Calculated properties

According to B2GP-PLYP-D3(BJ)//ωB97X-D3(BJ), the gas-phase dissociative ionization e⁻ + Co(CO)2(NO)(SMe2) → Co(CO)2(SMe2)⁺ + NO + 2 e⁻ (remark: not checked against measurements) has a thermochemical threshold E_th(0 K) of 7.76 eV.